Q: What does DD-PBE0 give for interstitial O in amorphous InGaZnO4 (cooled at 3 K/ps) (at a site where it rests at charge 0 as a peroxide ion, with O bonded to Ga at 1.92 Å, In at 2.22 Å, and O bonded to Ga at 1.94 Å, In at 2.14 Å, Fermi level at the conduction band minimum, against ½O2) (remark: a learned potential made the glass; not checked against measurements, and a related check on crystals missed; one site in one model)?
A: The energy required to form the defect in charge state 0 is 0.79 eV and the energy required to form the defect in charge state -2 is -1.26 eV.